According to PBEsol + Landauer transport, manganese incorporated on ruthenium sites at the Σ9 symmetric tilt GB (plane (221), rotation axis [1-10]) in CsCl-type RuAl (solute concentration per unit boundary area: 1.25 nm⁻²) (remark: the same calculation in r2SCAN missed its lab check on pure metals' clean boundaries; what a magnetic solute adds depends strongly on the functional; may not be converged) has a specific resistance of one spin channel alone (spin up) of 1.92 fΩ m² and a specific resistance of one spin channel alone (spin down) of 2.03 fΩ m².